Computed values

[DFT (r2SCAN)] Ca3Au4Ga7 (Immm, #71): formation energy = -0.5 eV/atom
[DFT (r2SCAN)] Gd16VSi7O40 (P1): formation energy = -3.5 eV/atom
[DFT (r2SCAN)] RePt (P6_3/mmc, #194): formation energy = 0.0 eV/atom
[r²SCAN+rVV10] Rb4TiSiAs4 (I222, #23): formation energy = -0.7 eV/atom
[DFT (r2SCAN)] GdAgMg14Se16 (Fmm2, #42): formation energy = -1.3 eV/atom
[DFT (r2SCAN)] δ-MoN (P63mc): formation energy = -0.5 eV/atom [expt.: MoN (phase not stated): formation enthalpy -70 kJ/mol]
[DFT (r2SCAN)] W3Mo (Fm-3m, #225): formation energy = 0.0 eV/atom
[r²SCAN+rVV10] NiAl2S4 (P-3m1, #164): formation energy = -1.0 eV/atom
[r²SCAN+rVV10] GaAlO3 (Pnma, #62): formation energy = -2.7 eV/atom
[DFT (r2SCAN)] RhIrGe2 (Pmn2_1, #31): formation energy = -0.5 eV/atom
[DFT (r2SCAN)] AcPdTl (P-62m, #189): formation energy = -0.7 eV/atom
[DFT (r2SCAN)] GeO2 (Pbcn, #60): formation energy = -1.8 eV/atom [expt.: GeO2 (quartz type, P3121): formation enthalpy -131.7 kcal/mol]